Calculated properties

r2SCAN+rVV10 gives a loss peak (mostly the O-H stretch of hydrogen-bonded OH bonded to Si) in the infrared difference spectrum (after less before, reacting groups only, field normal to the surface, 20 cm-1 line width) of the step O-MoCl3(OH)* + H2O → O-MoCl2(OH)2* + HCl (earlier: MoCl5 binds at O-H and loses Cl as HCl, then H2O replaces the grafted group's Cl with OH, releasing HCl) on hydroxylated α-cristobalite SiO2(101) (single silanols, 4.9 OH/nm²) (simulation cell of 1.6 nm²) (remark: not checked against measurements; the product may have lower forms) a lost infrared intensity, normalised to one cell and quoted for a single line of matching height of 120 km/mol.